Calculated properties

At the HSE06 level, the Ir_{Al} defect in corundum (alumina) (charge +3, spin 3/2, about C3 symmetry, nucleus: O with 1 Ir at 1.87 Å and 3 Al at 1.93 to 2.12 Å, 1.87 Å from the atom with the most spin, mean of 3 alike) shows a l = 1 component of the spin population in the atom's PAW sphere of 0.237 electrons. At the HSE06 level, Ga on Zr's site next to N on O's site in monoclinic ZrO2 in P21/c (charge +1, spin 1/2, on the O site with 3 Zr at a mean 2.09 Å, about C1 symmetry, nucleus: O with 3 Zr at 2.03 to 2.19 Å, 2.84 Å from the atom with the most spin) (remark: this charge is never the stable one) shows a l = 1 component of the spin population in the atom's PAW sphere of 0.015 electrons. According to HSE06, Ca on Hf's site next to interstitial H in monoclinic HfO2 in P21/c (charge 0, spin 1/2, about C1 symmetry, nucleus: O with 3 Hf at 2.10 to 2.15 Å and 1 O at 2.31 Å, 2.31 Å from the atom with the most spin) (remark: this charge is never the stable one) has a l = 1 component of the spin population in the atom's PAW sphere of 0.281 electrons. At the HSE06 level, the (S_{O}–Ge_{Si}) defect complex in α-quartz silica (charge -1, spin 1/2, about C1 symmetry, nucleus: O with 1 Si at 1.59 Å and 1 Ge at 1.84 Å, 1.84 Å from the atom with the most spin) (remark: a lower, rearranged state exists) shows a l = 1 component of the spin population in the atom's PAW sphere of 0.115 electrons. At the HSE06 level, S on O's site next to Zn on Ga's site in beta-Ga2O3 in C2/m (charge 0, spin 1/2, on the Ga site with 4 O at a mean 1.84 Å and the O site with 3 Ga at a mean 1.91 Å, about Cs symmetry, nucleus: O with 2 Ga at 1.81 to 1.87 Å and 1 Zn at 1.87 Å, 3.02 Å from the atom with the most spin, mean of 2 alike) (remark: this charge is never the stable one) shows a l = 1 component of the spin population in the atom's PAW sphere of 0.032 electrons. At the HSE06 level, La on Hf's site in HfSiO4 in I41/amd (charge 0, spin 1/2, about C1 symmetry, nucleus: O with 1 Si at 1.66 Å and 2 Hf at 2.18 to 2.29 Å, 2.25 Å from the atom with the most spin) (remark: the defect's images may have set the spin's place) shows a l = 1 component of the spin population in the atom's PAW sphere of 0.288 electrons. According to HSE06, the (Si_{B}–Be_{B}) defect complex in h-boron nitride (at the measured lattice, charge +1, spin 1/2, about C1 symmetry, nucleus: N with 3 B at 1.42 to 1.45 Å, 2.45 Å from the atom with the most spin) has a l = 1 component of the spin population in the atom's PAW sphere of 0.037 electrons. At the HSE06 level, the Ni_{Al} defect in 2H-aluminum nitride (charge +1, spin 1, about C3v symmetry, nucleus: N with 1 Ni at 1.93 Å and 3 Al at 1.94 Å, 1.93 Å from the atom with the most spin) (remark: may be spin-contaminated) shows a l = 1 component of the spin population in the atom's PAW sphere of -0.176 electrons. At the HSE06 level, the (Ti_{Mg}–Ga_{Mg}) defect complex in periclase (magnesium oxide) (charge -1, spin 1, about C2v symmetry, nucleus: O with 5 Mg at 2.05 to 2.15 Å and 1 Ga at 2.18 Å, 4.56 Å from the atom with the most spin, mean of 2 alike) shows a l = 1 component of the spin population in the atom's PAW sphere of -0.006 electrons. According to HSE06, Zn on Ti's site in rutile TiO2 in P42/mnm (charge -1, spin 1/2, about Cs symmetry, nucleus: O with 3 Ti at 1.93 to 1.98 Å, 2.68 Å from the atom with the most spin, mean of 2 alike) (remark: this charge is never the stable one) has a l = 1 component of the spin population in the atom's PAW sphere of 0.019 electrons.